According to GGA-PBE, LiLa2AuO6 in P21/c has a mean atomic volume of 13.0 Å^3/atom.